Simulation summary

1. Rb2SrNpO4 (P2/m): r²SCAN magnetic moment 0.38 Bohr magnetons per atom
2. orthorhombic SrMnOS (Pnma): r²SCAN magnetic moment 0.00 Bohr magnetons per atom
3. triclinic PbV(OH)$_2$F$_3$ (P-1): r2SCAN+U+rVV10 magnetic moment 0.00 Bohr magnetons per atom
4. orthorhombic Ti$_3$NbIn (Cmcm): r²SCAN magnetic moment 0.38 Bohr magnetons per atom
5. monoclinic CuPuSnS$_3$ (P2$_1$/m): r²SCAN magnetic moment 0.83 Bohr magnetons per atom
6. tetragonal Ba$_2$NiAsN (P4/mmm): r²SCAN magnetic moment 0.03 Bohr magnetons per atom
7. LaCoB5O10 (P21/c): r2SCAN+U magnetic moment 0.18 Bohr magnetons per atom
8. PuB2C (R-3m): r²SCAN magnetic moment 0.43 Bohr magnetons per atom